Computed values

formula  symmetry  functional  remark  result
Pb3Ti2ZrO9  P4/mmm  MACE-MPA-0 (machine-learned potential)  without LO-TO splitting  highest zone-center phonon frequency 767 cm⁻¹
PtVS4  P2/m  PBE  -  net magnetic moment 0.19 μB per atom